1. CaGaIr (space group Pnma, #62): r²SCAN 450 nm reflectance 54 %, 550 nm reflectance 61 %, 633 nm reflectance 56 %, 650 nm reflectance 56 %
2. NiRuScZr (space group Pmmm, #47): r²SCAN electronic DOS at the Fermi energy 0.65 per eV per atom
3. InLaPt2 (space group P63/mmc, #194): r²SCAN La 5d orbital occupancy per atom 2.1, DOS-weighted average of E − EF over occupied La 5d states -2.89 eV, La 4f orbital occupancy per atom 0.2, DOS-weighted average of E − EF over occupied La 4f states -2.42 eV, Pt 5d orbital occupancy per atom 9.0, DOS-weighted average of E − EF over occupied Pt 5d states -3.15 eV
4. NiSbSc (space group P63/mmc, #194): r²SCAN Sb 5p orbital occupancy per atom 3.9, DOS-weighted average of E − EF over occupied Sb 5p states -3.56 eV
5. BaPd2Sn2 (space group C2/m): r²SCAN unscreened plasma frequency 4.25 eV, RMS Fermi velocity 5.80 ×10⁵ m/s, ρλ 17.7 ×10⁻¹⁶ Ω m², minimum plasma energy ħω_p 3.79 eV, maximum plasma frequency 4.61 eV, ρ × λ (best axis) 14.3 ×10⁻¹⁶ Ω m²
6. BaGeO8V2 (space group C2/m, #12): r²SCAN electron band mass 3.60 m_0
7. KCdVCl6 (space group Cc): r2SCAN+U+rVV10 electric field gradient Vzz at V 7.20 ×10²¹ V/m², electric field gradient asymmetry η at the vanadium nucleus 0.49, magnitude of the V quadrupole coupling constant 9.05 MHz, frequency of the uppermost V NQR line 1.89 MHz
8. CoMg2Sc3 (space group Cmmm, #65): r²SCAN rigidity modulus 25.7 GPa, elastic modulus (E) 65.9 GPa, lateral contraction ratio ν 0.28, crystallographic density Dx 3.06 g/cm^3, bulk modulus 50.2 GPa, Ranganathan–Ostoja-Starzewski anisotropy index 0.15
9. C8H11ClCoN3O5P (space group C2/m, #12): r2SCAN+rVV10 local magnetic moment on Co 2.56 Bohr magnetons, local magnetic moment on Cl 0.10 Bohr magnetons
10. Co2RhTa (space group P4/mmm, #123): r²SCAN volume-normalized absorption cross section of a small nanosphere in water (400–700 nm) 6.4 μm²/μm³, volume-normalized absorption cross section of a small nanosphere in water (700–1350 nm) 2.3 μm²/μm³
11. Ca3Rh2Bi3 (space group Cmcm): r2SCAN+rVV10 calculated band gap 0.00 eV
12. BaPdSb (space group P-6m2, #187): r2SCAN+rVV10 (remark: metallic, and in good metals electrons carry most of the heat) bulk modulus divided by modulus of rigidity 2.67, compressional wave velocity 3.58 km s⁻¹, transverse elastic wave velocity vt 1.79 km s⁻¹, average elastic wave velocity vm 2.01 km s⁻¹, Debye temperature θD 193 K, lower limit of lattice thermal conductivity 0.42 W m-1 K-1